r2SCAN meta-GGA run on tetragonal ordered Hf0.5Ti0.5IrCuGa (No. 115) finished: density of states at the Fermi energy including spin-orbit interaction = 0.66 per eV per atom
r2SCAN + spin-orbit coupling run on Cs2Cr2O7 (C2/c) finished: VB spin splitting = 0.00 meV, coefficient α of the SOC-induced valence-band spin splitting = 0.00 eV Å, conduction-band spin splitting = 0.00 meV, conduction-band spin-splitting constant α = 0.00 eV Å